Calculated properties

Q: What does DFT-PBEsol give for HfZr4Zn (space group #123)?
A: The density of states within about 0.2 eV of the Fermi energy is 1.209 states/eV per atom.

Task: estimate the BEEF-vdW result for neutral Va_Zr (site 2 of 2) in Zr4SnC2Sb (space group #187) (32-atom supercell, referenced to the pure elements) (remark: doubtful).
Answer: formation enthalpy 4.27 eV

Q: What does DFT-r2SCAN give for Ag_Hf in hafnium germanate (space group #15) (1/4 substitution)?
A: The theoretical largest energy gap near the Fermi level is 3.779 eV and the theoretical energy of the lowest unoccupied state relative to the highest occupied state is 0.162 eV.

Task: estimate the MS-PBEl result for Pd_Co (8-fold site) in Ru3Co3Ni2Al4 (space group #10) (16.7% Pd-doped) (remark: doubtful).
Answer: total spin moment m_s of the cell 5.928 μ_B

Q: What does rVV10 give for neutral Va_S (site 3 of 4) in Hf2ZrTaS8 (space group #10) (24-atom supercell, referenced to the pure elements)?
A: The formation enthalpy is 4.17 eV.

Q: What does MS1 give for a free-standing 2D crystal of lead cyanamide (space group #62) (1 layer thick)?
A: The ionisation energy is 4.45 eV.

Q: What does vdW-DF2 give for the (311) surface of L12 Pt3Sn (space group Pm-3m) (6.0 Å film)?
A: The work function Φ is 5.25 eV.

Task: estimate the HISS+SOC result for half-Heusler TiIrAs (110) (space group #216) (10.4 Å thick layer).
Answer: theoretical E_g^dir 0.694 eV

Q: What does DFT-HSE06 give for neutral Va_Al (next to 4 Pt and 3 Ru) in Ru3Pt4NiAl4 (space group #8) (36-atom supercell, referenced to the pure elements) (remark: doubtful: it includes the strain energy of another functional's geometry)?
A: The formation enthalpy is 3.66 eV.

Task: estimate the BLYP result for MgCdSSe (100) (space group #31) (6.2 Å thick layer).
Answer: EA 3.48 eV

Q: What does HSE03 give for CoNiSi (110) (space group #62) (5.9 Å thick layer)?
A: The density of states within about 0.2 eV of the Fermi energy is 0.274 states/eV per atom, the electron spin polarization in an energy window around E_F is -5.66 % and the largest on-site spin moment is 1.889 μ_B.

Q: What does rVV10 give for InAl4As3Sb2 (010) (space group #8) (6.3 Å thick layer) (remark: doubtful: it includes the strain energy of another functional's geometry)?
A: The surface formation energy is 0.73 J/m^2.